Task: estimate the PBEsol result for CsBaSrO₆I (No. 146).
Answer: lowest zone-center optical phonon frequency (negative if imaginary) 41.11 cm-1, one-third of the trace of the high-frequency dielectric tensor 3.383, n_avg (long-wavelength limit, mean over directions) 1.839 and birefringence n∥ − n⊥ relative to the optic axis -0.070

Task: estimate the HSE12 result for WPt2 (Immm) (+3% biaxial strain in the (001) plane).
Answer: theoretical Eg 0.00 eV